Simulation summary

Calculations on TiVMoRuN2 [C2] with TPSS (remark: doubtful: it includes the strain energy of another functional's geometry) yield an energy relative to the composition-weighted average of Ti2MoRuN2 and V2MoRuN2 in their Imm2 forms of -6.760 meV per atom.